| Compound | Symmetry | System | Method | Remark | Result |
|---|---|---|---|---|---|
| rhombohedral CdPb$_{3}$Te$_{4}$ | R$\bar{3}$m | +2.4% (0001) biaxial strain | HSE12+SOC | - | calculated minimum direct band gap 0.569 eV |
| Sr4SSe3 | Cmmm | on the lattice of Ba4SSe3 | LDA | - | calculated band gap 2.29 eV |
| hexagonal Fe$_{3}$Cr | P$\bar{6}$m2 | - | WC | - | V/N 10.3 Å^3/atom |
| cubic RuCr | Pm$\bar{3}$m | - | GGA-PBEsol | - | net magnetization 0.89 Bohr magnetons per atom |
| monoclinic C$_{13}$H$_{11}$Br$_{2}$N$_{2}$Sb | Cm | +1.6% (001) biaxial strain | GGA-PBEsol | doubtful | direction-averaged hole mass m$_{h}$ (harmonic mean) 8.761 mₑ |
| monoclinic PdTcO$_{4}$ | P2$_{1}$/c | - | MACE-MPA-0 (machine-learned potential) | - | V/N 11.5 Å^3/atom |
| orthorhombic Al$_{2}$NiCuCo$_{4}$ | Cmmm | - | PBEsol+DMFT | - | largest paramagnetic-state d-shell local moment at long times 0.640 μB; largest instantaneous d-shell magnetic moment 1.492 μB; mass enhancement factor 2.024 |
| trigonal ZrP$_{2}$O$_{6}$H$_{2}$ | P$\bar{3}$m1 | - | HSE06+D3(BJ) | - | calculated band gap 6.16 eV |
| Ga2Al3AsSb4 | Cm | -1% uniaxial strain along [010] | GGA-PBEsol | - | V/N 27.6 Å^3/atom |
| monoclinic NiLiO$_{2}$ | C2/c | - | PBEsol+DMFT | - | largest paramagnetic-state d-shell local moment at long times 0.999 μB; largest instantaneous d-shell magnetic moment 1.353 μB |
| rhombohedral TlBa$_{2}$SbO$_{6}$ | R$\bar{3}$ | - | GGA-PBEsol | - | calculated minimum direct band gap 0.791 eV |
| monoclinic FeRuP$_{4}$ | P2/m | -1% (001) biaxial strain | HSE | doubtful: the k-points may have missed a band edge, or a crossing of bands | calculated minimum direct band gap 2.066 eV |
| monoclinic Mn$_{6}$S$_{3}$SeTe$_{2}$ | Cm | constrained to the Zn$_{6}$S$_{3}$SeTe$_{2}$ lattice | LDA | doubtful: the cells may differ in a second way, such as a distortion that only some of them made, so their differences needn't come from the stated change | calculated band gap 0.00 eV |
| tetragonal Nb$_{9}$AsO$_{25}$ | P4/n | uniaxial ε_[110] = +3%, ε$_{⊥}$ = 0 | r²SCAN | - | direction-averaged hole mass m$_{h}$ (harmonic mean) 3.474 mₑ; strain energy 10.61 meV per atom; σ$_{uniaxial}$ (tensile > 0) 7.880 GPa |
| triclinic ordered MoSe$_{1.5}$Te$_{0.5}$ | P$\bar{1}$ | P$\bar{1}$ ordered phase, 46% dissimilar pairs | MACE-MPA-0 (machine-learned potential) | doubtful: it includes the strain energy of another functional's geometry | ΔE relative to the Pm configuration 20.60 meV per atom |
| NbMoIr6 | P-6m2 | - | LDA | doubtful: the average over energy may be far from the value at the Fermi level itself, and can even change the other way | density of electronic states g(E) within roughly 0.2 eV on either side of the Fermi level 0.495 states/eV per atom |